In-site Al near the a-Al2O3/a-In3GaZn2O8 interface, 6.6 Å into the amorphous In3GaZn2O8 from interface 1, at a site bonded to 6 O, Fermi level at the VBM of amorphous In3GaZn2O8, against fcc Al and tetragonal In / HISS (remark: one site in one model; a hybrid's energy for a metal is a doubtful reference; not checked against measurements) / E_f (q = 0) -3.32 eV